Calculated properties

crystal  space group  theory  transverse speed of sound in a polycrystal [km/s]  elastic Debye temperature [K]
Zn3HgSSeTe2  Cm  Stillinger-Weber (force field)  2.071  233.2
monoclinic La₄Rh₄AgAu  C2/m  PET-OMat-S (machine-learned potential)  1.374  160.9